Calculated properties

Calculations on trisilicon tetranitride in P63/m, #176 (beta-Si3N4 lattice, one-dimensional strain perpendicular to the (10-10) planes, laterally clamped) with r²SCAN yield a Si-N bond length (most elongated bond of this type) under a tensile strain of 0% of 1.734 Å, a Si-N bond length (most elongated bond of this type) under a tensile strain of 1.2% of 1.745 Å, a Si-N bond length (most elongated bond of this type) under a tensile strain of 3% of 1.764 Å, a Si-N bond length (most elongated bond of this type) under a tensile strain of 6% of 1.798 Å, a Si-N bond length (most elongated bond of this type) under a tensile strain of 9% of 1.838 Å and a Si-N bond length (most elongated bond of this type) under a tensile strain of 12% of 1.887 Å.